Calculated properties

Crystal & Symmetry & Case & Method & Remark & Bond length H-O (at the defect) [Å] & Distance H···O (to the nearest acceptor that the defect's H faces) [Å] & Net spin moment [μB] \\
\hline
α-quartz GeO₂ & #152 & V_O-Hᵢ, charge state -1, C2 symmetry & r²SCAN & the structure may be metastable in r2SCAN & 0.968 & 2.07 & 0 \\